First-principles data

[r2SCAN+D3(BJ)] monoclinic Bi1 Mg5 Rh6 [C2/m, #12]: electronic DOS in a window of about ±0.4 eV centered on the Fermi energy = 0.334 states/eV per atom
[HSE06 hybrid DFT] triclinic Ga1 In4 [P-1, #2]: electronic DOS in a window of about ±0.4 eV centered on the Fermi energy = 0.384 states/eV per atom
[HSE06 hybrid DFT] tetragonal Ag1 Ni2 Ti2 [P4/mbm, #127], substitutional Zr impurity at the Ti site (Zr_Ti), on 1 of 12 sublattice sites: electronic DOS in a window of about ±0.4 eV centered on the Fermi energy = 0.532 states/eV per atom
[r2SCAN+rVV10] monoclinic Ga1 Se2 Te1 Y4 [P2/m, #10]: electronic DOS in a window of about ±0.4 eV centered on the Fermi energy = 0.351 states/eV per atom
[DFT (PBEsol)] La4Co2Zn3 [P2/m]: electronic DOS in a window of about ±0.4 eV centered on the Fermi energy = 0.880 states/eV per atom
[HSEsol] Pd5Si [Cmcm], neutral Si vacancy, 36-atom cell: electronic DOS in a window of about ±0.4 eV centered on the Fermi energy = 0.491 states/eV per atom
[DFT (PBEsol)] trigonal C3 Hf5 N3 Zr1 [P3m1, #156], neutral Hf monovacancy (V_Hf) (site 1 of 5), 36-atom supercell: electronic DOS in a window of about ±0.4 eV centered on the Fermi energy = 0.201 states/eV per atom
[DFT (PBEsol)] tetragonal Nb1 Pt6 Ti1 [P4/mmm, #123]: electronic DOS in a window of about ±0.4 eV centered on the Fermi energy = 1.057 states/eV per atom
[HSE06 hybrid DFT] fcc Ir, Ge on a lattice site (Ge_Ir), on 1 of 27 sublattice sites: electronic DOS in a window of about ±0.4 eV centered on the Fermi energy = 0.671 states/eV per atom
[DFT (PBEsol)] tetragonal As3 B2 In2 P1 [P-4m2, #115]: electronic DOS in a window of about ±0.4 eV centered on the Fermi energy = 0.087 states/eV per atom
[HSE06 hybrid DFT] Ba2Ag [P31m], neutral Ag vacancy (site 1 of 2), 27-atom cell: electronic DOS in a window of about ±0.4 eV centered on the Fermi energy = 0.929 states/eV per atom
[vdW-DF3-opt1] LaSn [P21/m]: electronic DOS in a window of about ±0.4 eV centered on the Fermi energy = 0.796 states/eV per atom
[MN15-L] orthorhombic Mg2 Pd1 Pt1 [Cmmm, #65]: electronic DOS in a window of about ±0.4 eV centered on the Fermi energy = 0.249 states/eV per atom
[r2SCAN meta-GGA] monoclinic Mo1 V6 W5 [C2/m, #12], substitutional Nb impurity at the W site (Nb_W) (site 2 of 3), on 1 of 10 sublattice sites: electronic DOS in a window of about ±0.4 eV centered on the Fermi energy = 0.947 states/eV per atom
[HSE06 hybrid DFT] purple plague (AuAl2) (remark: doubtful): electronic DOS in a window of about ±0.4 eV centered on the Fermi energy = 0.302 states/eV per atom
[OFR2] orthorhombic Ir1 Pt2 Zn1 [Cmmm, #65], neutral Zn antisite on the Pt site (Zn_Pt), 32-atom supercell: electronic DOS in a window of about ±0.4 eV centered on the Fermi energy = 0.696 states/eV per atom
[vdW-DF] monoclinic Ir5 Sr1 Zn7 [C2, #5]: electronic DOS in a window of about ±0.4 eV centered on the Fermi energy = 0.548 states/eV per atom
[HSE06 hybrid DFT] trigonal Hf1 Ta1 Zr1 [P3m1, #156]: electronic DOS in a window of about ±0.4 eV centered on the Fermi energy = 0.971 states/eV per atom
[DFT (PBEsol)] MAX-phase Mo2GaC, substitutional Cd impurity at the Ga site (Cd_Ga), on 1 of 8 sublattice sites: electronic DOS in a window of about ±0.4 eV centered on the Fermi energy = 0.572 states/eV per atom
[optPBE-vdW] rhombohedral In1 O1 Sc3 [R-3m, #166], substitutional S impurity at the O site (S_O), on 1 of 7 sublattice sites: electronic DOS in a window of about ±0.4 eV centered on the Fermi energy = 0.740 states/eV per atom
[r2SCAN meta-GGA] LaWN2 [C2/m]: electronic DOS in a window of about ±0.4 eV centered on the Fermi energy = 0.324 states/eV per atom, G_VRH = 125.0 GPa, Young's modulus (Voigt–Reuss–Hill average) = 310.0 GPa, VRH Poisson's ratio = 0.240, polycrystalline longitudinal sound velocity = 6.019 km s⁻¹, polycrystalline shear wave velocity = 3.519 km s⁻¹
[HSEsol] tetragonal Bi1 In1 [P4/nmm, #129]: electronic DOS in a window of about ±0.4 eV centered on the Fermi energy = 0.240 states/eV per atom
[r2SCAN meta-GGA] Ag2ZnIn [I4/mmm]: electronic DOS in a window of about ±0.4 eV centered on the Fermi energy = 0.276 states/eV per atom
[r2SCAN+D3(BJ)] TaSe2 [P-6m2], Y substituting for Ta (site 3 of 3), 25% Y: electronic DOS in a window of about ±0.4 eV centered on the Fermi energy = 0.699 states/eV per atom